{"formula": "SiGeS3Se", "sg": "P1, No. 1", "xc": "LDA", "remark": "doubtful: it includes the strain energy of another functional's geometry", "enthalpy of mixing ΔH_mix from the Cm end members Si2S3Se and Ge2S3Se [meV atom⁻¹]": 5.664}